First-principles data

Compound; System; Method; Remark; Result
Ge segregated at the SiO2/Si(110) interface on the Si site, graded interface model; at a coverage of 1.59 × 10¹⁴ atoms cm⁻²; r²SCAN; "an idealized interface; this method failed its lab check"; "interface segregation energy E_seg with respect to bulk Si -0.11 eV; dopant-induced potential step at the SiO2/Si interface (positive when SiO2 bands rise relative to Si) -0.03 eV"
GdSi2/GaN(10-10) contact; -; r²SCAN; -; interfacial energy 0.21 J/m²
RhTe(10-10) (P6_3/mmc)/CoSi2(111) (Fm-3m) junction; -; r²SCAN+rVV10; -; "separation work 1.82 J/m²; minimum atom–atom distance between film and substrate 2.29 angstrom; work function difference (RhTe minus CoSi2) -0.42 eV"
F-43m CuI(110) on F-43m ZnTe(110); -; r²SCAN+rVV10 with dielectric-dependent hybrid r²SCAN band edges; not checked against measurements; "E_v(CuI) - E_v(ZnTe) -0.07 eV; E_c(CuI) - E_c(ZnTe) 0.57 eV"
NiSi(001)/Si(001) junction with La replacing Ni at the interface; at a coverage of 1.12 × 10¹⁴ atoms cm⁻²; r²SCAN; "another sort of site lies lower; an idealized interface; this method failed its lab check"; "electron barrier height 0.45 eV; φ_B,p 0.33 eV"
Ni3Sn4(100) (C2/m)/Au2O3(010) (Fdd2) contact; -; r²SCAN+rVV10 with HSE06 band edges; this method failed a lab check: a barrier's change between two metals on one substrate; "n-SBH 1.04 eV; p-SBH 1.46 eV"
Ta2C on InP(110); -; r²SCAN with HSE06 band edges; this method failed its lab check; "n-SBH 0.18 eV; p-SBH 1.16 eV"
Na/H-terminated diamond(110) contact; -; r²SCAN with HSE06 band edges; this method failed its lab check; "n-SBH 4.39 eV; p-SBH 0.90 eV"
crystalline MoW on amorphous HfO2 with 7 O/nm² between them; -; r²SCAN; "a learned potential made the glass; this method failed its lab check"; effective work function 4.148 eV
GeS(100) (Pnma)/InAs(110) (F-43m) stack; -; r²SCAN+rVV10 with HSE06 band edges; -; "E_v(GeS) - E_v(InAs) 0.04 eV; E_c(GeS) - E_c(InAs) 1.44 eV"
Pm-3m TiTc(110) on Fm-3m K2SiF6(110); -; r²SCAN+rVV10; this method failed a lab check: work of separation; separation work 0.47 J/m²
a-HfO2 covered by GaNi; -; r²SCAN; a learned potential made the glass; "work function of the separated electrode 4.381 eV; unrelaxed work of adhesion 0.968 J/m²"
Ru(0001)/BaWO4(101) interface; -; r²SCAN+rVV10; this method failed a lab check: a work of adhesion's change between two substrates; "ideal work of separation (W_sep) 0.68 J/m²; W_ad (capped at 2γ_metal) 0.68 J/m²; wetting angle θ 142 °"
Pbcm CaNb2O4(010) on Pbcn MgNb2O6(100); -; r²SCAN+rVV10 with HSE06 band edges; -; "E_v(CaNb2O4) - E_v(MgNb2O6) 4.78 eV; E_c(CaNb2O4) - E_c(MgNb2O6) 1.69 eV"
LaNi2(111) (Fd-3m)/TiS2(0001) (P-3m1) contact; -; r²SCAN+rVV10 with HSE06 band edges; this method failed a lab check: a barrier's change between two metals on one substrate; "n-SBH 0.23 eV; p-SBH 0.38 eV"
Fe3Si(111) (Fm-3m)/InSe(0001) (P6_3/mmc) junction; -; r²SCAN+rVV10; this method failed a lab check: work of separation; separation work 1.88 J/m²